Calculated properties

r2SCAN predicts that adamite (Zn2(AsO4)(OH)) has a rms displacement at 298 K (As, a) of 0.075 Å, a rms displacement at 298 K (As, b) of 0.068 Å, a rms displacement at 298 K (As, c) of 0.076 Å, a rms displacement at 298 K (O, a) of 0.100 Å, a rms displacement at 298 K (O, b) of 0.099 Å and a rms displacement at 298 K (O, c) of 0.112 Å.
r2SCAN+rVV10 predicts that BaCaTe2 in R-3m has a rms displacement at 298 K (Ba, c) of 0.113 Å, a rms displacement at 298 K (Ba, perpendicular to c) of 0.109 Å, a rms displacement at 298 K (Ca, c) of 0.111 Å, a rms displacement at 298 K (Ca, perpendicular to c) of 0.117 Å, a rms displacement at 298 K (Te, c) of 0.107 Å and a rms displacement at 298 K (Te, perpendicular to c) of 0.108 Å.